Simulation summary

- Ir adatom on freestanding 1H-MoS2 (monolayer) with a triple S-column vacancy around one ring, where it lands, in a periodic sheet of 75 atoms: HSE06+rVV10 on r²SCAN+rVV10 geometries E_HOMO vs. vacuum level on the side with the atom -5.88 eV, LUMO level, with the atom-side vacuum level as zero -5.08 eV
- Pt/1H-WSe2 free-standing monolayer with one Se2 double vacancy, both Se atoms of a column removed (one Pt atom), where it lands, in a periodic sheet of 79 atoms: r²SCAN+rVV10 E_HOMO vs. vacuum level on the side with the atom -5.27 eV, LUMO level, with the atom-side vacuum level as zero -3.93 eV
- one Cu atom on a free-standing 1H-WSe2 sheet with a WSe3 vacancy complex cut from the top side, three Se neighbours of the missing W being absent, where it lands from above, in a periodic sheet of 77 atoms: r²SCAN+rVV10 E_HOMO vs. vacuum level on the side with the atom -5.15 eV, LUMO level, with the atom-side vacuum level as zero -4.87 eV
- isolated Ir atom on a suspended pristine GaSe monolayer, where it lands, in a periodic sheet of 64 atoms: r²SCAN+rVV10 E_HOMO vs. vacuum level on the side with the atom -4.64 eV, LUMO level, with the atom-side vacuum level as zero -3.91 eV
- lone platinum atom on a free-standing one-layer 1T-HfS2 membrane with two S vacancies, one in each face and as near each other as possible, where it lands, in a periodic sheet of 46 atoms: r²SCAN+rVV10 E_HOMO vs. vacuum level on the side with the atom -4.98 eV, LUMO level, with the atom-side vacuum level as zero -4.84 eV
- one Ag atom on free-standing pristine monolayer GaS, where it lands, in a periodic sheet of 64 atoms: HSE06+rVV10 on r²SCAN+rVV10 geometries E_HOMO vs. vacuum level on the side with the atom -4.25 eV, LUMO level, with the atom-side vacuum level as zero -3.59 eV
- Mo adatom on a free-standing h-BN monolayer with a 21.8° 5-7 grain boundary with N-N bonds, where it lands from above, in a periodic sheet of 96 atoms: r²SCAN+rVV10 (remark: the cell has a second, opposite boundary) E_HOMO vs. vacuum level on the side with the atom -4.54 eV, LUMO level, with the atom-side vacuum level as zero -2.15 eV
- Ti/GaSe monolayer with one upper-face Se monovacancy (one Ti atom, no substrate), where it lands from above, in a periodic sheet of 63 atoms: r²SCAN+rVV10 E_HOMO vs. vacuum level on the side with the atom -5.04 eV, LUMO level, with the atom-side vacuum level as zero -4.00 eV
- one Fe atom on substrate-free monolayer 1H-WSe2 with one vacant W site, where it lands from above, in a periodic sheet of 80 atoms: r²SCAN+rVV10 E_HOMO vs. vacuum level on the side with the atom -4.89 eV, LUMO level, with the atom-side vacuum level as zero -4.51 eV
- Mg adatom on a free-standing h-BN monolayer with a 21.8° 5-7 grain boundary with N-N bonds, where it lands from above, in a periodic sheet of 96 atoms: r²SCAN+rVV10 (remark: the cell has a second, opposite boundary) E_HOMO vs. vacuum level on the side with the atom -4.82 eV, LUMO level, with the atom-side vacuum level as zero -2.08 eV
- Mn single atom on a free-standing 1H-WS2 monolayer with a single O-for-S substitution in the top S layer, where it lands from above, in a periodic sheet of 81 atoms: HSE06+rVV10 on r²SCAN+rVV10 geometries E_HOMO vs. vacuum level on the side with the atom -4.18 eV, LUMO level, with the atom-side vacuum level as zero -3.80 eV
- Pd single atom on a free-standing 1H-MoTe2 monolayer with a single O-for-Te substitution in the top Te layer, where it lands from above, in a periodic sheet of 63 atoms: r²SCAN+rVV10 E_HOMO vs. vacuum level on the side with the atom -4.99 eV, LUMO level, with the atom-side vacuum level as zero -3.90 eV
- Na single atom on a free-standing 1H-MoSe2 monolayer with a single O-for-Se substitution in the top Se layer, where it lands from above, in a periodic sheet of 81 atoms: r²SCAN+rVV10 (remark: the spin state depends on the k-mesh) E_HOMO vs. vacuum level on the side with the atom -3.69 eV, LUMO level, with the atom-side vacuum level as zero -3.59 eV
- single Y adatom on suspended single-layer 1H-MoS2 in which one vertical S pair is replaced by O, where it lands, in a periodic sheet of 81 atoms: r²SCAN+rVV10 E_HOMO vs. vacuum level on the side with the atom -3.84 eV, LUMO level, with the atom-side vacuum level as zero -3.67 eV
- one Au atom on a free-standing 1H-WSe2 sheet with a WSe3 vacancy complex cut from the top side, three Se neighbours of the missing W being absent, where it lands from above, in a periodic sheet of 77 atoms: HSE06+rVV10 on r²SCAN+rVV10 geometries E_HOMO vs. vacuum level on the side with the atom -5.23 eV, LUMO level, with the atom-side vacuum level as zero -4.54 eV
- one Cr atom on a free-standing octahedral (1T) PtSe2 monolayer missing one Se atom from its upper face, where it lands from above, in a periodic sheet of 47 atoms: r²SCAN+rVV10 E_HOMO vs. vacuum level on the side with the atom -5.32 eV, LUMO level, with the atom-side vacuum level as zero -5.21 eV
- one K atom on free-standing monolayer 1H-MoTe2 with one Te vacancy in the upper face, where it lands from above, in a periodic sheet of 62 atoms: HSE06+rVV10 on r²SCAN+rVV10 geometries E_HOMO vs. vacuum level on the side with the atom -4.70 eV, LUMO level, with the atom-side vacuum level as zero -3.50 eV
- one Ta atom on defect-free freestanding single-layer 1H-WSe2, where it lands, in a periodic sheet of 81 atoms: HSE06+rVV10 on r²SCAN+rVV10 geometries E_HOMO vs. vacuum level on the side with the atom -4.47 eV, LUMO level, with the atom-side vacuum level as zero -3.52 eV
- Nb adatom on free-standing 1H-MoS2 monolayer with a MoS_6 vacancy, one Mo removed with all six nearest S, where it lands, in a periodic sheet of 74 atoms: r²SCAN+rVV10 E_HOMO vs. vacuum level on the side with the atom -5.83 eV, LUMO level, with the atom-side vacuum level as zero -5.59 eV
- one Ti atom on free-standing monolayer 1H-MoSe2 with one Mo vacancy, where it lands, in a periodic sheet of 80 atoms: HSE06+rVV10 on r²SCAN+rVV10 geometries E_HOMO vs. vacuum level on the side with the atom -5.75 eV, LUMO level, with the atom-side vacuum level as zero -5.05 eV
- one Ni atom on a free-standing 1H-WSe2 sheet with a WSe3 vacancy complex cut from the top side, three Se neighbours of the missing W being absent, where it lands from above, in a periodic sheet of 77 atoms: r²SCAN+rVV10 E_HOMO vs. vacuum level on the side with the atom -5.01 eV, LUMO level, with the atom-side vacuum level as zero -4.42 eV
- one Ti atom on free-standing monolayer 1T-PtSe2 with one Pt vacancy, where it lands from above, in a periodic sheet of 47 atoms: r²SCAN+rVV10 E_HOMO vs. vacuum level on the side with the atom -5.80 eV, LUMO level, with the atom-side vacuum level as zero -4.54 eV
- Ag adatom on a free-standing h-BN monolayer with a 21.8° 5-7 grain boundary with N-N bonds, where it lands from above, in a periodic sheet of 96 atoms: HSE06+rVV10 on r²SCAN+rVV10 geometries (remark: the cell has a second, opposite boundary) E_HOMO vs. vacuum level on the side with the atom -4.60 eV, LUMO level, with the atom-side vacuum level as zero -3.06 eV
- one Cu atom on free-standing monolayer 1T-PtSe2 with one Pt vacancy, where it lands from above, in a periodic sheet of 47 atoms: r²SCAN+rVV10 (remark: the spin state depends on the k-mesh) E_HOMO vs. vacuum level on the side with the atom -4.94 eV, LUMO level, with the atom-side vacuum level as zero -4.63 eV
- one Cs atom on free-standing monolayer 1H-MoS2 with one S vacancy in the upper face, where it lands from above, in a periodic sheet of 80 atoms: r²SCAN+rVV10 E_HOMO vs. vacuum level on the side with the atom -4.43 eV, LUMO level, with the atom-side vacuum level as zero -3.85 eV
- single yttrium adatom on suspended monolayer SnS2 (1T polytype) without defects, where it lands, in a periodic sheet of 48 atoms: r²SCAN+rVV10 (remark: the spin state depends on the k-mesh) E_HOMO vs. vacuum level on the side with the atom -4.56 eV, LUMO level, with the atom-side vacuum level as zero -4.47 eV
- Ti single atom on a free-standing 1H-WSe2 monolayer with a single O-for-Se substitution in the top Se layer, where it lands from above, in a periodic sheet of 81 atoms: HSE06+rVV10 on r²SCAN+rVV10 geometries E_HOMO vs. vacuum level on the side with the atom -4.32 eV, LUMO level, with the atom-side vacuum level as zero -3.43 eV
- isolated Ru atom on a suspended pristine InSe monolayer, where it lands, in a periodic sheet of 64 atoms: HSE06+rVV10 on r²SCAN+rVV10 geometries (remark: the spin state depends on the k-mesh) E_HOMO vs. vacuum level on the side with the atom -4.21 eV, LUMO level, with the atom-side vacuum level as zero -3.97 eV
- one In atom on a free-standing octahedral (1T) HfS2 monolayer missing one S atom from its upper face, where it lands from above, in a periodic sheet of 47 atoms: HSE06+rVV10 on r²SCAN+rVV10 geometries (remark: the spin state depends on the k-mesh) E_HOMO vs. vacuum level on the side with the atom -5.03 eV, LUMO level, with the atom-side vacuum level as zero -4.76 eV
- lone aluminum atom on a free-standing one-layer 1T-PtS2 membrane with two S vacancies, one in each face and as near each other as possible, where it lands, in a periodic sheet of 46 atoms: HSE06+rVV10 on r²SCAN+rVV10 geometries E_HOMO vs. vacuum level on the side with the atom -6.12 eV, LUMO level, with the atom-side vacuum level as zero -5.55 eV
- In single atom on a free-standing 1H-MoSe2 monolayer with a single O-for-Se substitution in the top Se layer, where it lands from above, in a periodic sheet of 81 atoms: HSE06+rVV10 on r²SCAN+rVV10 geometries (remark: the spin state depends on the k-mesh) E_HOMO vs. vacuum level on the side with the atom -4.11 eV, LUMO level, with the atom-side vacuum level as zero -3.72 eV
- Sr/1H-MoS2 free-standing monolayer with two adjacent top-face S monovacancies (one Sr atom), where it lands from above, in a periodic sheet of 79 atoms: HSE06+rVV10 on r²SCAN+rVV10 geometries E_HOMO vs. vacuum level on the side with the atom -4.96 eV, LUMO level, with the atom-side vacuum level as zero -3.92 eV